First-principles data

Q: What does r2SCAN give for Hf-site W (WHf) in polar orthorhombic hafnium oxide in Pca21 (net spin 1 μB at charge -5 and 0 μB at charge -6) (remark: one charge is never the lowest (negative U); the same atoms are lower as another defect; an unsure charge correction; one charge would lose its carrier to a band; such values missed their lab check)?
A: The spectral width of the emission at T = 0 K (h⁺ capture, initial q = -6) is 0.41 eV.

Q: What does HSEsol give for Al-site Hf complexed with La-site Sr (HfAl–SrLa) in rhombohedral lanthanum aluminate (in its lowest form at each charge) (remark: rough, as the host's stress is far from linear; not checked against measurements)?
A: The P_min (q = 0), lowest principal value of the elastic dipole tensor Pij (P > 0 for expansion) is 19.2 eV, the second-largest principal component of the elastic dipole tensor for charge state 0 (positive if the defect expands the lattice) is 20.3 eV and the maximum eigenvalue of the elastic dipole tensor Pij for q = 0 (positive = expansive) is 21.5 eV.

Q: What does optB88-vdW//rev-vdW-DF2 give for the reaction TiI4(g) + 2 SiCl4(g) + 6 H2(g) → TiSi2(s) + 8 HCl(g) + 4 HI(g) (remark: this method missed its lab check, putting depositions too far uphill)?
A: The reaction energy (electronic) is 9.57 eV, the Gibbs reaction energy at 200 °C, all gases at 1 bar each is 7.17 eV, the Gibbs reaction energy at 300 °C, all gases at 1 bar each is 6.69 eV and the Gibbs reaction energy at 400 °C, all gases at 1 bar each is 6.22 eV.

Q: What does RPBE on r2SCAN geometries give for vacancy-assisted Nb migration in hafnium nitride (HfN) in Fm-3m (on Hf's site, paired with a vacancy of Hf) (remark: not checked against measurements; activation energies built on it missed their lab check)?
A: The migration energy for three-dimensional diffusion is 4.30 eV and the highest saddle-point energy for solute jumps, relative to the most stable solute–vacancy pair is 4.30 eV.